According to r2SCAN+rVV10, the reaction GeH4 → GeH3* + H* (dissociative adsorption) on bare Mo(110) surface (1.12 nm² cell) (remark: not checked against measurements; other bonds change too) has an energy change on going from the separated reactants to the product of -4.53 eV.